Computed values

When the Cr2AlC(11-20) surface in R-3m, no. 166 (t_film = 5.6 Å) is calculated with DFT (LDA) (remark: doubtful: it includes the strain energy of another functional's geometry), the specific surface energy is 3.31 J/m².
We ran PBEsol+D3(BJ) on the GaAsO4(110) surface in C222_1, no. 20 (t_film = 15.0 Å) (remark: doubtful: it includes the strain energy of another functional's geometry) and found that its specific surface energy is 0.46 J/m².
When the (10-10) surface of La3NiIn3Ge2 in P-62m (6.5 Å film) is calculated with optB88-vdW (remark: doubtful: it includes the strain energy of another functional's geometry), the specific surface energy is 1.01 J/m².
When the YNiAl2(100) surface in Cmmm, no. 65 (t_film = 8.3 Å) is calculated with MACE-MPA-0 (machine-learned potential), the specific surface energy is 1.35 J/m².
When the ZrGe2O6(11-20) surface in P-31m, no. 162 (t_film = 9.8 Å) is calculated with r2SCAN+rVV10, the specific surface energy is 1.63 J/m².
When the MgZrPtPd(110) surface in F-43m, no. 216 (t_film = 13.7 Å) is calculated with DFT-r2SCAN, the specific surface energy is 1.43 J/m².
When the Mg2SeTe(11-20) surface in R3m, no. 160 (t_film = 6.6 Å) is calculated with DFT (LDA) (remark: doubtful: it includes the strain energy of another functional's geometry), the specific surface energy is 0.48 J/m².
When the MnFe2Ni(11-20) surface in P3m1, no. 156 (t_film = 3.7 Å) is calculated with MACE-MPA-0 (machine-learned potential), the specific surface energy is 2.28 J/m².
We ran DFT-r2SCAN on the (101) surface of W3Cr2 in P4/mmm (11.9 Å film) and found that its specific surface energy is 3.53 J/m².
We ran DFT-HSE06 on the Ti5CrN6(010) surface in C2/m, no. 12 (t_film = 13.3 Å) (remark: not the ground state; doubtful: it includes the strain energy of another functional's geometry) and found that its specific surface energy is 2.85 J/m².
When the BaCuO2(10-10) surface in P3_121, no. 152 (t_film = 11.4 Å) is calculated with DFT-HSE06 (remark: doubtful: it includes the strain energy of another functional's geometry), the specific surface energy is 0.49 J/m².
We ran MS-PBEl on the BaIr2As2(100) surface in I4/mmm, no. 139 (t_film = 8.1 Å) (remark: doubtful: it includes the strain energy of another functional's geometry) and found that its specific surface energy is 0.79 J/m².
We ran MACE-MPA-0 (machine-learned potential) on the CaIrSn(10-10) surface in P-62m, no. 189 (t_film = 18.6 Å) and found that its specific surface energy is 0.96 J/m².
We ran DFT-r2SCAN on the Sc3As2Se(001) surface in Immm, no. 71 (t_film = 11.5 Å) and found that its specific surface energy is 1.65 J/m².
When the (11-20) surface of LaPdAuAg in R3m (4.6 Å film) is calculated with r2SCAN+SOC (remark: doubtful: it includes the strain energy of another functional's geometry), the specific surface energy is 1.04 J/m².
We ran DFT-HSE06 on the ScHfGe4(010) surface in Amm2, no. 38 (t_film = 11.4 Å) (remark: doubtful: it includes the strain energy of another functional's geometry) and found that its specific surface energy is 1.68 J/m².
We ran DFT-r2SCAN on the Ni2CuAl4(11-20) surface in R-3m, no. 166 (t_film = 10.1 Å) and found that its specific surface energy is 1.58 J/m².
We ran DFT-PBEsol on the ScTi3In3(0001) surface in P6_3/m, no. 176 (t_film = 4.7 Å) and found that its specific surface energy is 1.31 J/m².
We ran DFT-r2SCAN on the CuHfP2(100) surface in P4/nmm, no. 129 (t_film = 10.6 Å) and found that its specific surface energy is 1.40 J/m².
When the (010) surface of Pd4Cu5 in Immm (8.0 Å film) is calculated with DFT-r2SCAN, the specific surface energy is 1.88 J/m².
We ran r2SCAN+rVV10 on the CaTiN2(100) surface in Pmmn, no. 59 (t_film = 9.0 Å) and found that its specific surface energy is 1.54 J/m².
When the Ba2Zn2Al(010) surface in C2/m, no. 12 (t_film = 4.9 Å) is calculated with DFT-r2SCAN, the specific surface energy is 0.45 J/m².
When the Nb2Ni(100) surface in I4/mcm, no. 140 (t_film = 6.2 Å) is calculated with DFT (LDA) (remark: doubtful: it includes the strain energy of another functional's geometry), the specific surface energy is 2.88 J/m².
When the La2PdNiCu(110) surface in P2_1/m, no. 11 (t_film = 14.1 Å) is calculated with DFT-HSE06 (remark: doubtful: it includes the strain energy of another functional's geometry), the specific surface energy is 1.10 J/m².
We ran DFT-r2SCAN on the (111) surface of L12 TiAl3 in Pm-3m (11.4 Å film) and found that its specific surface energy is 1.08 J/m².
When the (10-11) surface of Sc2Hf3N4 in P-3m1 (5.4 Å film) is calculated with PET-OMAD-S (machine-learned potential), the specific surface energy is 2.29 J/m².
When the (111) surface of NbW in Fd-3m (18.5 Å film) is calculated with HISS (remark: doubtful: it includes the strain energy of another functional's geometry), the specific surface energy is 3.42 J/m².
When the Pd2NiAu(10-10) surface in R-3m, no. 166 (t_film = 7.9 Å) is calculated with DFT-PBEsol, the specific surface energy is 1.67 J/m².
We ran DFT (LDA) on the Ca5Pd4Ag(110) surface in P4/mmm, no. 123 (t_film = 7.4 Å) (remark: doubtful: it includes the strain energy of another functional's geometry) and found that its specific surface energy is 0.93 J/m².
We ran DFT-PBEsol on the Hf3Zr2C5(110) surface in I4/mmm, no. 139 (t_film = 9.3 Å) and found that its specific surface energy is 1.93 J/m².
When the Ag2CdSiS3Te(010) surface in Cm, no. 8 (t_film = 15.7 Å) is calculated with rev-vdW-DF2 (remark: doubtful: it includes the strain energy of another functional's geometry), the specific surface energy is 0.42 J/m².
We ran WC on the RhAs(100) surface in Pnma, no. 62 (t_film = 14.1 Å) (remark: doubtful: it includes the strain energy of another functional's geometry) and found that its specific surface energy is 1.84 J/m².